ordered Cs0.5Rb0.5Cu2VS4 in Pm, No. 6 was studied in PBEsol (remark: doubtful), where its static permittivity equals 9.

Within SOGGA, lithium niobite (LiNbO2) (-2% biaxial strain in the (10-10) plane) is found to have a static permittivity of 13.

Br1 Cs2 I1 K2 O1 in I4mm, No. 107 (on the lattice of Cs2Rb2OIBr) was studied in PBEsol, where its static permittivity equals 10.

Within r²SCAN, Y3AlN4 in R3m is found to have a static permittivity of 13.

Within r²SCAN, RbLiCdO2 in C2/m is found to have a static permittivity of 9.

Within r²SCAN, Ba2 O6 Pb1 Zr1 in Fm-3m, No. 225 (-1% uniaxial strain along [111]) is found to have a static permittivity of 36.

ordered Cd0.25Mg0.75S0.5Te0.5 in Pm, No. 6 (+0.75% biaxial strain in the (001) plane) was studied in PBEsol (remark: doubtful), where its static permittivity equals 9.

SrZn2O3 in Immm was studied in r²SCAN, where its static permittivity equals 21.

In1 O3 Si1 in P-31m, No. 162 was studied in PBEsol, where its static permittivity equals 8.

Ag1 C4 In1 N4 in P-43m, No. 215 (at 1.5 GPa) was studied in r²SCAN, where its static permittivity equals 4.

Within PBEsol, Ag2 Cu1 O6 Sc1 Y2 in C2, No. 5 is found to have a static permittivity of 12.

Within r²SCAN, Be1 Hg1 S4 Zn2 in R3m, No. 160 (+0.75% uniaxial strain along [1-100]) is found to have a static permittivity of 11.